DFT results

- Si vacancy with added H near the interface of amorphous SiO$_{2}$ on amorphous InGaZnO$_{4}$, at a depth of 1.8 Å in amorphous SiO$_{2}$ from interface 1: r2SCAN (remark: one site in one model; the passivant doesn't stay bonded at the defect; the defect moves or rebonds away from this site; includes a wider rearrangement of the stack; an unsure charge correction; the same calculation in HSE06 missed its lab check) defect level (-1/-3) above E$_{V}$ of a-InGaZnO$_{4}$ 1.25 eV